Computed values

HISS predicts that a (100)-oriented surface of W$_5$Mo$_4$ [C2/m] (18.9 Å film) has a calculated band-gap energy of 0.00 eV. MS0 predicts that a (010) thin film of Cr$_2$B (about 7 Å thick, with Mo for the outermost Cr) (remark: doubtful) has a calculated band-gap energy of 0.00 eV. optPBE-vdW gives a (0001) thin film of Y$_4$Ru$_2$Ag (about 8 Å thick (on the ordered crystal's own axes)) a calculated band-gap energy of 0.00 eV. HSE12 gives a (100)-oriented surface of LaRu$_2$GeSi [I4mm] (4.2 Å film) a calculated band-gap energy of 0.00 eV. HSE03 predicts that ZrRh3Zn2 [P-3m1] has a calculated band-gap energy of 0.00 eV. rSCAN predicts that RbCdSbCl$_6$ [P312] has a calculated band-gap energy of 3.80 eV. HSE06 predicts that a (11-20) thin film of LaScP$_2$ (about 12 Å thick (on the ordered crystal's own axes), with Lu for the outermost La) has a calculated band-gap energy of 0.00 eV. PBEsol gives a (100)-oriented surface of SrIn$_8$ [I4/mmm] (9.8 Å film) a calculated band-gap energy of 0.00 eV. HSE06 gives AlPTe$_2$Se$_2$ [P1] a calculated band-gap energy of 1.42 eV. rMS-RPBEl predicts that a (10-10)-oriented surface of Zr$_3$RuRh$_2$ [P-3m1] (8.0 Å film) has a calculated band-gap energy of 0.00 eV. HSE12+SOC gives the (010) surface of Li2NbO3 [C2/m] (8.8 Å film) a calculated band-gap energy of 2.79 eV. PBEsol gives a (010) film of In5P2Sb3 (about 9 Å thick (on the ordered crystal's own axes)) a calculated band-gap energy of 0.00 eV. HSEsol predicts that RbCrCl$_3$ [C2/c] (remark: not the ground state) has a calculated band-gap energy of 3.20 eV. HSE06 predicts that Sr$_2$Cu$_3$O$_5$ [Cmmm] has a calculated band-gap energy of 0.00 eV. HSE06 predicts that a (010)-oriented surface of SrNiF$_4$ [Cmc2$_1$] (14.3 Å film) (remark: not the ground state) has a calculated band-gap energy of 5.63 eV. TASK predicts that Tl$_2$TiO$_3$ [Pnma] (remark: doubtful: the cells may differ in a second way, such as a distortion that only some of them made, so their differences needn't come from the stated change) has a calculated band-gap energy of 3.10 eV. HSE06 predicts that the (110) surface of Mn4CuAl5 [P4/mmm] (5.8 Å film) has a calculated band-gap energy of 0.00 eV. PBEsol predicts that ZnBi2O4 [C2/m] has a calculated band-gap energy of 1.68 eV. SCAN0 gives Sb$_2$SnTe$_3$Se$_2$ [P1] a calculated band-gap energy of 2.44 eV. HSE06 predicts that the (10-11) surface of RaAs2O6 [P-31m] (3.5 Å film) has a calculated band-gap energy of 5.44 eV. PBEsol+D3(BJ) gives CaMgAuAl [C2/m] a calculated band-gap energy of 0.00 eV. HSE06 predicts that a (110) thin film of MgTiZn$_2$ (about 9 Å thick) has a calculated band-gap energy of 0.00 eV. PBEsol predicts that AlAsO$_4$ [Cmmm] has a calculated band-gap energy of 1.47 eV. HSE06 gives La$_2$TeS$_2$ [Fddd] a calculated band-gap energy of 1.89 eV. HSEsol predicts that the (100) surface of In2Al3P5 [C2] (17.8 Å film) has a calculated band-gap energy of 1.76 eV. HSE12 predicts that a (100)-oriented surface of Hg$_4$ZnS$_5$ [I-4m2] (6.1 Å film) has a calculated band-gap energy of 2.18 eV. M06-HF predicts that MoOCl$_4$ [I4] has a calculated band-gap energy of 8.01 eV. optB88-vdW predicts that Mg6S5Te [C222] has a calculated band-gap energy of 2.56 eV. vdW-DF-C09 predicts that Ni$_3$CdO$_7$ [R-3] has a calculated band-gap energy of 0.68 eV. HSE06 predicts that the (10-10) surface of SrRh2 [P63/mmc] (4.7 Å film) has a calculated band-gap energy of 0.00 eV. Experiment gives bulk SrRh2 (C15, Fd-3m) a band gap of 0 eV (a metal, no gap). HSE06 predicts that a (010)-oriented surface of SrLa$_5$Au$_6$ [Cmmm] (7.9 Å film) has a calculated band-gap energy of 0.00 eV. HSE06 gives Ir$_5$ZnAl$_4$ [P4/mmm] a calculated band-gap energy of 0.00 eV.